First-principles data

Task: estimate the PBEsol result for Ca2RhF8 [C2/m].
Answer: volume per atom 13.3 Å^3/atom

Q: What does MACE-MPA-0+D3(BJ) (machine-learned potential) give for perovskite YGaO3 [Pnma]?
A: The volume per atom is 11.2 Å^3/atom.

Task: estimate the HSE06 result for CdHgS2 [Pna21].
Answer: volume per atom 25.7 Å^3/atom

Task: estimate the PBEsol result for Sr5N2Se2 [C2/m].
Answer: volume per atom 25.7 Å^3/atom